Calculated properties

first transition state in the aqueous cleavage of the Ge-Ge bond of GeH-Ge at a corner of a ten-atom cage cut from germanium and capped with H, as on a (111) face (a cluster model of germanium) by HF, 3 further explicit waters, etchant at 1 mol/L, dissociative path; at this point: Ge-Ge breaks and H transfer by ωB97M-V/SMD//B3LYP-D4 => Wiberg bond index of the Ge–Ge bond to the leaving group 0.49, partial charge on the central Ge from IAO population analysis 0.14 e, IAO partial charge of the leaving germanium atom 0.31 e